{"compound": "ScSiGeNbO8", "space_group": "I-4m2", "method": "PBE0", "remark": "doubtful: it includes the strain energy of another functional's geometry", "ScSi2NbO8–ScGe2NbO8 mixing energy (I-4m2 endmembers as reference) [meV/atom]": 3.144}